Simulation summary

Q: What does r2SCAN meta-GGA give for N on S's site next to Ti on Mo's site in 2H-MoS2 (P63/mmc) (2H polytype, at the measured lattice, charge -1, Cs symmetry, local vibrational mode: the 2nd highest of 5, mainly a stretch of Ti-N)?
A: The wave number within the harmonic approximation is 576 cm-1, the harmonic vibrational frequency with the defect's ¹⁴N replaced by ¹⁵N is 560 cm-1 and the harmonic frequency with ⁴⁶Ti substituted for ⁴⁸Ti on one Ti atom 1.96 Å from the defect's N is 578 cm-1.

Q: What does rev-vdW-DF2 give for the band of the bend of OH bonded to Hf and Si (one mode per cell) at the reacting site before the step O-HfCl3* + H2O2 → O-HfCl2(OOH)* + HCl (earlier: HfCl4 binds at O-H and loses Cl as HCl) on α-cristobalite SiO2(101) with 4.9 single silanols per nm² (1.6 nm² cell) (remark: such values missed their lab check in r2SCAN+rVV10)?
A: The wave number (harmonic) is 1124 cm-1.

Task: estimate the GGA-PBEsol result for the band of the O-H stretch of OH bonded to two Hf (one mode per cell) at the reacting site before the step O-H* + (O)2HfCl2* → (O)3HfCl* + HCl (earlier: HfCl4 binds at O-H and loses Cl as HCl, then the grafted group loses Cl as HCl to another O-H; one surface proton had also moved) on hydroxylated monoclinic HfO2(001), with 7.6 bridging OH per nm² (1.1 nm² cell) (remark: such values missed their lab check in r2SCAN+rVV10).
Answer: wave number (harmonic) 3705 cm-1

Q: What does GGA-PBEsol give for the band of the C-O stretch of CO bonded to Ni (one mode per cell) at the reacting site after the step Ni(CO)4 → Ni(CO)3* + CO* on bare (111)-oriented Rh (cell covering 1.0 square nanometres) (remark: such values missed their lab check in r2SCAN+rVV10; the product may have lower forms)?
A: The wave number (harmonic) is 2106 cm-1.